DFT results

Task: estimate the r2SCAN+U result for Al4V2O9 (P-3c1).
Answer: mass per unit volume 4.31 g/cm3 and E$_{compound}$ − E$_{competing}$ phases 36 meV per atom